Simulation summary

[r2SCAN meta-GGA] VMnIrGa (I-4m2, No. 119): ΔEf = -0.44 eV per atom
[r²SCAN+rVV10] KNa2DyCl6 (R3, No. 146): ΔEf = -2.40 eV per atom
[r²SCAN+rVV10] CsAuAsS3 (C2/m): ΔEf = -0.57 eV per atom
[r2SCAN meta-GGA] Zr6RhBi (Pm-3): ΔEf = -0.30 eV per atom
[r2SCAN meta-GGA] CoSbP (P2_1/c, No. 14): ΔEf = -0.31 eV per atom
[r2SCAN meta-GGA] Co2NiRh (I4/mmm): ΔEf = 0.00 eV per atom
[r2SCAN meta-GGA] Tl2AgInF6 (Fm-3m, No. 225): ΔEf = -2.15 eV per atom
[r²SCAN+rVV10] C14H16BrNO4 (P2_1, No. 4): ΔEf = -0.27 eV per atom
[r2SCAN meta-GGA] Ba4Mg3Zn (Pmm2): ΔEf = -0.03 eV per atom
[r2SCAN meta-GGA] BaCa2Mg3 (P4/mmm, No. 123): ΔEf = -0.06 eV per atom
[r2SCAN meta-GGA] Zr3PtP (Cmcm, No. 63): ΔEf = -1.12 eV per atom
[r2SCAN meta-GGA] NiPtCu (P4/nmm, No. 129): ΔEf = -0.09 eV per atom
[r2SCAN meta-GGA] WPt (Pmma, No. 51): ΔEf = -0.24 eV per atom
[r2SCAN meta-GGA] Pd3Zn2Al (Cmmm, No. 65): ΔEf = -0.70 eV per atom
[r2SCAN meta-GGA] TaNb6W (P4/mmm, No. 123): ΔEf = -0.01 eV per atom
[r2SCAN meta-GGA] RuTa2O7F (Cmmm, No. 65): ΔEf = -2.49 eV per atom